Formula  Symmetry  Case  Functional  Remark  Result
elemental silicon  -  substitutional Se neighboring substitutional Al, N↑ − N↓ equivalent to 0 μB at q = +1 and 1 μB at q = 0  DFT-r2SCAN  such values missed their lab check  Franck–Condon shift dFC in charge state +1, from the geometry of charge state 0 0.04 eV; Huang–Rhys factor for lattice relaxation after the charge-state change 0 → +1, evaluated in charge state +1 1.8; effective phonon energy ħΩ in charge state +1, along the +1/0 configuration coordinate 23 meV; Franck–Condon shift dFC in charge state 0, from the geometry of charge state +1 0.04 eV; Huang–Rhys factor for lattice relaxation after the charge-state change +1 → 0, evaluated in charge state 0 1.7; effective phonon energy ħΩ in charge state 0, along the +1/0 configuration coordinate 21 meV
zircon-type hafnium orthosilicate  -  Hf-site Mn, N↑ − N↓ equivalent to 4 μB at q = +1 and 3 μB at q = 0  DFT-HSE06  the spin is unsure; such values missed their lab check  Franck–Condon shift dFC in charge state +1, from the geometry of charge state 0 0.81 eV; Huang–Rhys factor for lattice relaxation after the charge-state change 0 → +1, evaluated in charge state +1 20; effective phonon energy ħΩ in charge state +1, along the +1/0 configuration coordinate 30 meV; Franck–Condon shift dFC in charge state 0, from the geometry of charge state +1 1.18 eV; Huang–Rhys factor for lattice relaxation after the charge-state change +1 → 0, evaluated in charge state 0 27; effective phonon energy ħΩ in charge state 0, along the +1/0 configuration coordinate 36 meV
3C-carborundum  F-43m, cubic  Si-site Ag, N↑ − N↓ equivalent to 2 μB at q = -1 and 1 μB at q = -2  HISS  the spin is unsure; such values missed their lab check  Franck–Condon shift dFC in charge state -1, from the geometry of charge state -2 0.29 eV; Huang–Rhys factor for lattice relaxation after the charge-state change -2 → -1, evaluated in charge state -1 4.6; effective phonon energy ħΩ in charge state -1, along the -1/-2 configuration coordinate 53 meV; Franck–Condon shift dFC in charge state -2, from the geometry of charge state -1 0.31 eV; Huang–Rhys factor for lattice relaxation after the charge-state change -1 → -2, evaluated in charge state -2 4.6; effective phonon energy ħΩ in charge state -2, along the -1/-2 configuration coordinate 58 meV
aluminium nitride  -  Al-site W, N↑ − N↓ equivalent to 4 μB at q = -1 and 5 μB at q = -2  HISS  such values missed their lab check  Franck–Condon shift dFC in charge state -1, from the geometry of charge state -2 1.12 eV; Huang–Rhys factor for lattice relaxation after the charge-state change -2 → -1, evaluated in charge state -1 48; effective phonon energy ħΩ in charge state -1, along the -1/-2 configuration coordinate 20 meV; Franck–Condon shift dFC in charge state -2, from the geometry of charge state -1 0.95 eV; Huang–Rhys factor for lattice relaxation after the charge-state change -1 → -2, evaluated in charge state -2 39; effective phonon energy ħΩ in charge state -2, along the -1/-2 configuration coordinate 20 meV
monoclinic indium gallium zinc oxide  P2/m, monoclinic  H in an interstitial position neighboring an In monovacancy, cation-ordered structure, In site coordinated by 6 O, average distance 2.19 Å, total magnetic moment 2 μB for q = +2 and 1 μB for q = +1  DD-r2SCAN  the same atoms are lower as another defect; such values missed their lab check  Franck–Condon shift dFC in charge state +1, from the geometry of charge state +2 2.17 eV
hafnium zirconate  Pc, monoclinic  O-site S, O site, 2 Hf + 2 Zr neighbours at a mean 2.19 Å, net moment 0 μB at charge +4 and 1 μB at charge +3, metastable form at charge +3  HISS  it has rearranged away from the named sites; one charge is never the lowest (negative U); an unsure charge correction; such values missed their lab check  Franck–Condon shift dFC in charge state +4, from the geometry of charge state +3 3.21 eV; Franck–Condon shift dFC in charge state +3, from the geometry of charge state +4 2.21 eV
m-hafnium dioxide  -  oxygen–hafnium divacancy, O site, CN = 3 (Hf), d_avg = 2.08 Å, M = 1 μB (q = +1), 0 μB (q = 0)  DFT-HSE06  such values missed their lab check  Franck–Condon shift dFC in charge state +1, from the geometry of charge state 0 1.53 eV; Huang–Rhys factor for lattice relaxation after the charge-state change 0 → +1, evaluated in charge state +1 63; effective phonon energy ħΩ in charge state +1, along the +1/0 configuration coordinate 21 meV; Franck–Condon shift dFC in charge state 0, from the geometry of charge state +1 1.64 eV; Huang–Rhys factor for lattice relaxation after the charge-state change +1 → 0, evaluated in charge state 0 53; effective phonon energy ħΩ in charge state 0, along the +1/0 configuration coordinate 27 meV
alpha-quartz silicon dioxide  P3221, trigonal  Si-site Sn neighboring O-site S, N↑ − N↓ equivalent to 1 μB at q = +1 and 0 μB at q = 0  HISS  such values missed their lab check  Franck–Condon shift dFC in charge state +1, from the geometry of charge state 0 1.13 eV; Huang–Rhys factor for lattice relaxation after the charge-state change 0 → +1, evaluated in charge state +1 49; effective phonon energy ħΩ in charge state +1, along the +1/0 configuration coordinate 17 meV; Franck–Condon shift dFC in charge state 0, from the geometry of charge state +1 1.29 eV; Huang–Rhys factor for lattice relaxation after the charge-state change +1 → 0, evaluated in charge state 0 47; effective phonon energy ħΩ in charge state 0, along the +1/0 configuration coordinate 22 meV
c-indium sesquioxide  -  oxygen–indium divacancy, In site, CN = 6 (O), d_avg = 2.19 Å, M = 1 μB (q = 0), 0 μB (q = -1)  HISS  one charge is never the lowest (negative U); such values missed their lab check  Franck–Condon shift dFC in charge state 0, from the geometry of charge state -1 1.27 eV; Huang–Rhys factor for lattice relaxation after the charge-state change -1 → 0, evaluated in charge state 0 42; effective phonon energy ħΩ in charge state 0, along the 0/-1 configuration coordinate 27 meV; Franck–Condon shift dFC in charge state -1, from the geometry of charge state 0 1.34 eV; Huang–Rhys factor for lattice relaxation after the charge-state change 0 → -1, evaluated in charge state -1 40; effective phonon energy ħΩ in charge state -1, along the 0/-1 configuration coordinate 30 meV
Si2N2O  Cmc21  Fe on Si's site, net spin 5 μB at charge -1 and 4 μB at charge -2  DD-r2SCAN  such values missed their lab check  Franck–Condon shift dFC in charge state -1, from the geometry of charge state -2 0.85 eV; Huang–Rhys factor for lattice relaxation after the charge-state change -2 → -1, evaluated in charge state -1 14; effective phonon energy ħΩ in charge state -1, along the -1/-2 configuration coordinate 49 meV; Franck–Condon shift dFC in charge state -2, from the geometry of charge state -1 0.81 eV; Huang–Rhys factor for lattice relaxation after the charge-state change -1 → -2, evaluated in charge state -2 14; effective phonon energy ħΩ in charge state -2, along the -1/-2 configuration coordinate 46 meV
rutile germanium oxide  -  Ge-site Zn, N↑ − N↓ equivalent to 1 μB at q = -1 and 0 μB at q = -2  DFT-HSE06  such values missed their lab check  Franck–Condon shift dFC in charge state -1, from the geometry of charge state -2 0.69 eV; Huang–Rhys factor for lattice relaxation after the charge-state change -2 → -1, evaluated in charge state -1 9.7; effective phonon energy ħΩ in charge state -1, along the -1/-2 configuration coordinate 59 meV; Franck–Condon shift dFC in charge state -2, from the geometry of charge state -1 0.74 eV; Huang–Rhys factor for lattice relaxation after the charge-state change -1 → -2, evaluated in charge state -2 10; effective phonon energy ħΩ in charge state -2, along the -1/-2 configuration coordinate 63 meV
β-Ga2O3  C2/m  Sb on Ga's site, on the Ga site with 6 O neighbours at a mean 2.00 Å, net spin 1 μB at charge +1 and 0 μB at charge 0  DFT-HSE06  one charge is never the lowest (negative U); such values missed their lab check  Franck–Condon shift dFC in charge state +1, from the geometry of charge state 0 1.22 eV; Huang–Rhys factor for lattice relaxation after the charge-state change 0 → +1, evaluated in charge state +1 28; effective phonon energy ħΩ in charge state +1, along the +1/0 configuration coordinate 38 meV; Franck–Condon shift dFC in charge state 0, from the geometry of charge state +1 1.03 eV; Huang–Rhys factor for lattice relaxation after the charge-state change +1 → 0, evaluated in charge state 0 22; effective phonon energy ħΩ in charge state 0, along the +1/0 configuration coordinate 39 meV
zinc(II) selenide  -  Zn-site Fe, N↑ − N↓ equivalent to 5 μB at q = +1 and 4 μB at q = 0  DFT-HSE06  such values missed their lab check  Franck–Condon shift dFC in charge state +1, from the geometry of charge state 0 0.26 eV; Huang–Rhys factor for lattice relaxation after the charge-state change 0 → +1, evaluated in charge state +1 11; effective phonon energy ħΩ in charge state +1, along the +1/0 configuration coordinate 22 meV; Franck–Condon shift dFC in charge state 0, from the geometry of charge state +1 0.27 eV; Huang–Rhys factor for lattice relaxation after the charge-state change +1 → 0, evaluated in charge state 0 11; effective phonon energy ħΩ in charge state 0, along the +1/0 configuration coordinate 23 meV
zinc-blende GeSi  F-43m, cubic  Ge-site Cr  r2SCAN with HSE06 band edges  unreliable, as a larger cell changes the relaxation energy greatly; this method missed its lab check on levels  relaxation energy for hole capture in charge state -1 0.18 eV
sapphire (aluminium oxide)  -  Al-site As, N↑ − N↓ equivalent to 0 μB at q = -2 and 1 μB at q = -3  DFT-HSE06  one charge is never the lowest (negative U); such values missed their lab check  Franck–Condon shift dFC in charge state -2, from the geometry of charge state -3 2.03 eV; Huang–Rhys factor for lattice relaxation after the charge-state change -3 → -2, evaluated in charge state -2 45; effective phonon energy ħΩ in charge state -2, along the -2/-3 configuration coordinate 40 meV; effective phonon energy ħΩ in charge state -3, along the -2/-3 configuration coordinate 38 meV; spectral width of the emission at T = 0 K (h⁺ capture, initial q = -3) 0.73 eV
tetragonal rutile stannic oxide  -  O self-interstitial, N↑ − N↓ equivalent to 1 μB at q = +1 and 0 μB at q = 0  DFT-HSE06  such values missed their lab check  Franck–Condon shift dFC in charge state +1, from the geometry of charge state 0 1.32 eV; Huang–Rhys factor for lattice relaxation after the charge-state change 0 → +1, evaluated in charge state +1 50; effective phonon energy ħΩ in charge state +1, along the +1/0 configuration coordinate 22 meV; Franck–Condon shift dFC in charge state 0, from the geometry of charge state +1 1.71 eV; Huang–Rhys factor for lattice relaxation after the charge-state change +1 → 0, evaluated in charge state 0 54; effective phonon energy ħΩ in charge state 0, along the +1/0 configuration coordinate 28 meV
h-BN  P63/mmc  vacancy of B, net spin 1 μB at charge -2 and 0 μB at charge -3, in a metastable form at charge -3  HISS  an unsure charge correction; such values missed their lab check  Franck–Condon shift dFC in charge state -2, from the geometry of charge state -3 0.64 eV; Huang–Rhys factor for lattice relaxation after the charge-state change -3 → -2, evaluated in charge state -2 15; effective phonon energy ħΩ in charge state -2, along the -2/-3 configuration coordinate 37 meV; Franck–Condon shift dFC in charge state -3, from the geometry of charge state -2 0.56 eV; Huang–Rhys factor for lattice relaxation after the charge-state change -2 → -3, evaluated in charge state -3 14; effective phonon energy ħΩ in charge state -3, along the -2/-3 configuration coordinate 34 meV
magnesia  -  Mg-site Ag, N↑ − N↓ equivalent to 1 μB at q = +2 and 2 μB at q = +1  DFT-HSE06  such values missed their lab check  Franck–Condon shift dFC in charge state +2, from the geometry of charge state +1 1.08 eV; Huang–Rhys factor for lattice relaxation after the charge-state change +1 → +2, evaluated in charge state +2 15; effective phonon energy ħΩ in charge state +2, along the +2/+1 configuration coordinate 62 meV; Franck–Condon shift dFC in charge state +1, from the geometry of charge state +2 1.30 eV; Huang–Rhys factor for lattice relaxation after the charge-state change +2 → +1, evaluated in charge state +1 18; effective phonon energy ħΩ in charge state +1, along the +2/+1 configuration coordinate 64 meV
germanium  -  substitutional Pd, N↑ − N↓ equivalent to 1 μB at q = -1 and 0 μB at q = -2  HISS  the spin is unsure; such values missed their lab check  Franck–Condon shift dFC in charge state -1, from the geometry of charge state -2 0.16 eV; Huang–Rhys factor for lattice relaxation after the charge-state change -2 → -1, evaluated in charge state -1 15; effective phonon energy ħΩ in charge state -1, along the -1/-2 configuration coordinate 11 meV; Franck–Condon shift dFC in charge state -2, from the geometry of charge state -1 0.12 eV; Huang–Rhys factor for lattice relaxation after the charge-state change -1 → -2, evaluated in charge state -2 14; effective phonon energy ħΩ in charge state -2, along the -1/-2 configuration coordinate 9 meV
hexagonal La2O3  P-3m1  Sn on La's site, net spin 0 μB at charge +1 and 1 μB at charge 0, in a metastable form at charge +1  HISS  one charge is never the lowest (negative U); such values missed their lab check  Franck–Condon shift dFC in charge state +1, from the geometry of charge state 0 1.44 eV; Huang–Rhys factor for lattice relaxation after the charge-state change 0 → +1, evaluated in charge state +1 49; effective phonon energy ħΩ in charge state +1, along the +1/0 configuration coordinate 26 meV; Franck–Condon shift dFC in charge state 0, from the geometry of charge state +1 1.60 eV; Huang–Rhys factor for lattice relaxation after the charge-state change +1 → 0, evaluated in charge state 0 50; effective phonon energy ħΩ in charge state 0, along the +1/0 configuration coordinate 29 meV